Computed values

CoZrLiSi in #216; HSEsol; bulk modulus 165 GPa